DFT results

At the r2SCAN meta-GGA level, TiTa₄VC₄ [No. 12] shows a N(E) within ~0.2 eV of E_F of 0.247 states/eV per atom.
At the GGA-PBEsol level, InAlAsSb [No. 156] (ε_[112̄0] = -3%, uniaxial) shows a N(E) within ~0.2 eV of E_F of 0.054 states/eV per atom.
According to optB88-vdW, Co₃Ge₂ [No. 187] has a magnetic moment of 0.36 Bohr magnetons per atom.
At the GGA-PBE level, TiGe2O6 [C2] (-3% biaxial strain in the (010) plane) shows an atomic volume of 15.4 Å³/atom.